We ran r²SCAN on an O atom (bonded to 2 In, 1 Ga and 1 Zn; 3.01 Å from the defect) at an O vacancy (charge 0; the missing O was bonded to 2 In and 1 Ga; nearest metals Ga at 1.6 Å, In at 1.8 Å, In at 2.4 Å, Ga at 3.3 Å and Zn at 3.4 Å) in amorphous InGaZnO4 (cooled at 3 K/ps) (remark: such values missed their lab check; a learned potential made the glass) and found that its C_Q(¹⁷O) is -2.86 MHz and its EFG tensor asymmetry is 0.70.